First-principles data

According to LC-ωPBE-D3(BJ)/SMD//B3LYP-D4, the reaction HF + SiH(GeH3)3 → SiHF(GeH3)2 + GeH4 in aqueous solution (undissociated species, c = 1 mol/L, pure H2O as implicit solvent only) (remark: checked against only a few measurements; the continuum hydrates HF too weakly) has a Δ_rG(25 °C) of -71.2 kJ mol⁻¹.